| formula | method | interfacial energy [J/m2] |
|---|---|---|
| Cr3Si on diamond(110) | DFT-r2SCAN | 4.26 |